DFT results

Within r2SCAN meta-GGA, Aurivillius-phase Bi$_2$NbO$_5$F (Pca2$_1$) is found to have a mean Bader charge (Bi) of 2.03 e, a mean Bader charge (Nb) of 2.88 e, a mean Bader charge (O) of -1.22 e and a mean Bader charge (F) of -0.82 e.

Within r2SCAN meta-GGA, Sc$_5$Ru$_4$Pb (P4/mmm) is found to have a mean Bader charge (Sc) of 1.47 e, a mean Bader charge (Ru) of -1.60 e and a mean Bader charge (Pb) of -0.93 e.

Within r2SCAN+rVV10, Tl$_6$SeS$_2$ (P31m) is found to have a mean Bader charge (Tl) of 0.47 e, a mean Bader charge (Se) of -0.87 e and a mean Bader charge (S) of -0.96 e.

KNdS2 (R-3m) was studied in r2SCAN+rVV10, where its mean Bader charge (K) equals 0.81 e, its mean Bader charge (Nd) equals 1.96 e and its mean Bader charge (S) equals -1.38 e.

Within r2SCAN meta-GGA, Y$_8$NiCu$_2$ (C2/m) is found to have a mean Bader charge (Y) of 1.03 e, a mean Bader charge (Ni) of -2.95 e and a mean Bader charge (Cu) of -2.63 e.

Within r2SCAN+rVV10, La2CoGaSb (No. 123) is found to have a mean Bader charge (La) of 1.30 e, a mean Bader charge (Co) of -0.96 e, a mean Bader charge (Ga) of -0.12 e and a mean Bader charge (Sb) of -1.52 e.

Within r2SCAN meta-GGA, CaAu3Bi (Cmcm) is found to have a mean Bader charge (Ca) of 1.49 e, a mean Bader charge (Au) of -0.68 e and a mean Bader charge (Bi) of 0.54 e.

Within r2SCAN+rVV10, RbPaSeS$_2$ (P4/mmm) is found to have a mean Bader charge (Rb) of 0.85 e, a mean Bader charge (Pa) of 2.29 e, a mean Bader charge (Se) of -1.02 e and a mean Bader charge (S) of -1.06 e.

Within r2SCAN meta-GGA, Ti2NbP (Pnma) is found to have a mean Bader charge (Ti) of 0.94 e, a mean Bader charge (Nb) of 0.18 e and a mean Bader charge (P) of -2.06 e.

V$_3$ZnN (Cmcm) was studied in r2SCAN meta-GGA, where its mean Bader charge (V) equals 0.91 e, its mean Bader charge (Zn) equals -0.94 e and its mean Bader charge (N) equals -1.79 e.

Mg$_3$Au$_3$Ga$_8$ (Immm) was studied in r2SCAN meta-GGA, where its mean Bader charge (Mg) equals 1.59 e, its mean Bader charge (Au) equals -1.00 e and its mean Bader charge (Ga) equals -0.22 e.

palladium(II) selenite (Pnma) was studied in r2SCAN meta-GGA, where its mean Bader charge (Pd) equals 0.99 e, its mean Bader charge (Se) equals 2.07 e and its mean Bader charge (O) equals -1.02 e.

Within r2SCAN meta-GGA, BaNi$_2$Cu (R$\bar{3}$m) is found to have a mean Bader charge (Ba) of 1.15 e, a mean Bader charge (Ni) of -0.42 e and a mean Bader charge (Cu) of -0.32 e.

Tl$_2$LaCeSe$_4$ (P2/m) was studied in r2SCAN+rVV10, where its mean Bader charge (Tl) equals 0.56 e, its mean Bader charge (La) equals 1.83 e, its mean Bader charge (Ce) equals 1.79 e and its mean Bader charge (Se) equals -1.19 e.

Within r2SCAN meta-GGA, CeRhH (Cmc2$_1$) is found to have a mean Bader charge (Ce) of 1.47 e, a mean Bader charge (Rh) of -1.00 e and a mean Bader charge (H) of -0.47 e.

Within r2SCAN meta-GGA, Mg$_2$Pd$_2$Pt$_4$P (I4/mmm) is found to have a mean Bader charge (Mg) of 1.65 e, a mean Bader charge (Pd) of -0.37 e, a mean Bader charge (Pt) of -0.78 e and a mean Bader charge (P) of 0.57 e.